Crystal; Symmetry; Theory; r2SCAN Eg w/o SOC [eV]; measured
NOClF4; I4cm; r2SCAN; 2.38; -
Rb2AgRhCl6; Fm-3m; r2SCAN; 1.04; -
TlTa3O6(SeO3)2; P-3m1, trigonal; r2SCAN; 3.18; -
KBiF6; Ia-3; r2SCAN; 3.93; -
SrHI; P4/nmm, tetragonal; r2SCAN; 3.71; -
C6H8B2O4; P-1, triclinic; r2SCAN; 3.34; -
TlBr3; C2/m, monoclinic; r2SCAN; 1.75; -
ZnBeTe2; P3m1, trigonal; r2SCAN; 2.12; -
Sr3Al2MoO9; P-3m1, trigonal; r2SCAN; 1.68; -
BaAg2Ta2O7; I4/mmm, tetragonal; r2SCAN; 1.57; -
Al2O3; P21/c; r2SCAN; 5.18; Al2O3 (α, R-3c): band gap 8.8 eV (300 K)
SrCaMgP2; Cmc2_1, orthorhombic; r2SCAN; 1.44; -
Rb3La2AcTe6; C2/m; r2SCAN; 2.06; -
BeHCl; Cmc21; r2SCAN; 6.09; -
Rb5Tl3O; Cmcm, orthorhombic; r2SCAN; 0.25; -
Be3P2; P4_2/nmc, tetragonal; r2SCAN; 1.13; -
Re4Si7; Cm, monoclinic; r2SCAN; 0.15; ReSi1.75 (alloy, triclinic, P1): band gap 0.12 eV (298 K, indirect, optical measurements)
SnSO4; P-1; r2SCAN; 3.81; -
C8H12O8Si; P-421c; r2SCAN; 5.16; -
C14H6S4; C2/c; r2SCAN; 2.30; -
Cs3KIn2Cl6; C2/m; r2SCAN; 3.31; -
Ca4NiO6; R-3c, rhombohedral; r2SCAN; 1.78; -
C8H7BrO2Ru; P-1, triclinic; r2SCAN; 2.76; -
ZrHSeCl; R3m; r2SCAN; 2.16; -